Crystal & Symmetry & Functional & Remark & top zone-centre optical mode [cm-1] \\
\hline
RbLiCdS2 & C2/m & PET-OMAD-S (machine-learned potential) & without LO-TO splitting & 385 \\